First-principles data

## intermetallic Ni5PdIn2 in I4/mmm, no. 139
optB88-vdW results
calculated energy gap: 0.0 eV

## strontium gallium arsenide (Sr3Ga2As4) in C2/m, no. 12, +0.5% uniaxial strain along [010]
DFT-PBEsol results
calculated energy gap: 0.0 eV